## La₃Ni₄Si₄ [Immm], +1% biaxial (001) strain at constant perpendicular cell length
DFT-PBEsol results
avg. NN distance rNN: 2.555 Å
shortest bond length from Ni to its first coordination sphere: 2.343 Å
largest Ni–ligand distance in the first coordination shell: 2.370 Å

## FeCoB₂ [I-4m2], +1% [100] uniaxial strain, lateral dimensions fixed
DFT-PBEsol results
avg. NN distance rNN: 1.946 Å
shortest bond length from B to its first coordination sphere: 1.796 Å
largest B–ligand distance in the first coordination shell: 1.804 Å